Simulation summary

formula & space group & case & theory & remark & result \\
\hline
MoAlB MAB phase & - & neutral missing Al atom, 30-atom cell & r2SCAN & - & density of states within about 0.4 eV of the Fermi energy 0.235 states/eV per atom \\
tetragonal Co$_2$NiAl & I4/mmm, no. 139 & Pd replacing Ni, 1 in 8 & PBEsol & - & density of states within about 0.4 eV of the Fermi energy 1.181 states/eV per atom; near-E$_F$ spin polarization -54.42 %; highest spin moment of any atom 1.148 μB \\
hexagonal HfNi$_2$Sb & P6$_3$/mmc, no. 194 & Nb replacing Hf, 25% Nb & LDA & - & density of states within about 0.4 eV of the Fermi energy 0.545 states/eV per atom \\
hexagonal TaMoS$_4$ & P$\bar{6}$m2, no. 187 & neutral Ta on the Mo site, 24-atom cell & optB86b-vdW & doubtful & density of states within about 0.4 eV of the Fermi energy 0.451 states/eV per atom \\